Crystal & Space group & System & Theory & Result \\
\hline
ordered Mg$_{0.4}$Cd$_{0.6}$S & R3m, rhombohedral & +0.75% (0001) biaxial strain & r²SCAN & strain energy per atom 0.880 meV per atom; mean in-plane stress σ$_{∥}$ (positive = tensile) 0.768 GPa \\
CdN6 & C2 & +2.4% uniaxial strain along [100], other dimensions held & PBEsol & strain energy per atom 1.126 meV per atom; uniaxial stress (tension positive) 1.011 GPa \\
SnZn$_{2}$GeN$_{4}$ & I-4, tetragonal & uniaxially strained by +0.5% along [001] & PBEsol & strain energy per atom 0.124 meV per atom; uniaxial stress (tension positive) 0.650 GPa \\
YMg$_{5}$ & Cmmm, orthorhombic & strained +2.4% in shear between [001] and [100] & PET-OMAD-S (machine-learned potential) & strain energy per atom 1.339 meV per atom; σ$_{shear}$ 0.746 GPa \\
HgZn3Se2Te2 & P3m1 & +1.5% uniaxial strain along [11-20] & N12 & strain energy per atom 0.761 meV per atom; uniaxial stress (tension positive) 0.757 GPa \\
ScMgNO & P4/mmm, tetragonal & uniaxially strained by +1.2% along [001] & WC & strain energy per atom 1.409 meV per atom; uniaxial stress (tension positive) 3.487 GPa \\
AgCNS & R3m & +1.5% uniaxial strain along [1-100], other dimensions held & PBEsol & strain energy per atom 0.482 meV per atom; uniaxial stress (tension positive) 0.471 GPa \\
theta-Al$_{2}$O$_{3}$ & C2/m, monoclinic & +2.4% [100] uniaxial strain, lateral dimensions fixed & rigid-ion Morse (force field) & strain energy per atom 4.429 meV per atom; uniaxial stress (tension positive) 6.536 GPa \\
MoSi2-type AlAu$_{2}$ & - & +2% (110) biaxial strain & PET-OMAD-S (machine-learned potential) & strain energy per atom 4.966 meV per atom; mean in-plane stress σ$_{∥}$ (positive = tensile) 2.373 GPa \\
SbS2 & C2/m & -1% biaxial strain in the (001) plane & r2SCAN+rVV10+SOC & strain energy per atom 1.446 meV per atom; mean in-plane stress σ$_{∥}$ (positive = tensile) -1.008 GPa \\
orthorhombic GeS & Pnma & +1.6% uniaxial strain along [001] & r2SCAN+rVV10 & strain energy per atom 0.454 meV per atom; uniaxial stress (tension positive) 0.431 GPa \\
ordered Mg$_{0.5}$Zn$_{0.5}$O & P4/mmm, tetragonal & uniaxially strained by +3% along [110] & LDA & strain energy per atom 5.003 meV per atom; uniaxial stress (tension positive) 5.573 GPa \\